Formula  Space group  Functional  Remark  net magnetization [μB/atom]
O₁₀Rh₃V₂  P2₁/c  r2SCAN+rVV10  the magnetic order is undecided  0.07
Cu₃KPd₂  P6/mmm  r2SCAN meta-GGA  -  0.00
Al₂O₅Sn₂  P2₁/c  r2SCAN+rVV10  -  0.00
nickel chromate (NiCrO₄)  Cmcm  r2SCAN+U  -  0.00
Al₂As₂Sn  R3m  r2SCAN+rVV10  -  0.00
CrO₇ScTa  P-3m1  r2SCAN+rVV10  -  0.00
Cu₁₅K₁₃Te₁₄  P1  HSE06+D3  -  0.00
AgGeSiTe4  P2/c  r2SCAN+rVV10  -  0.00
Nd₂O₆TiV  P4/mnc  r2SCAN meta-GGA  4f moments left out  0.00
Ag₃GaSe₄Sr  P4₂/mmc  r2SCAN meta-GGA  -  0.00
Mg₃O₅Ti  C2/m  r2SCAN meta-GGA  -  0.00
RhS₄V  C2/m  r2SCAN+rVV10  -  0.00
BiO₇RuTa  Imma  r2SCAN+rVV10  the magnetic order is undecided  0.03
CIn₃  Pm-3m  r2SCAN meta-GGA  -  0.00
CrF3  R-3c  r2SCAN+U  -  0.00
AlMnO₆Ta  P4₂nm  HSE06 hybrid DFT  -  0.00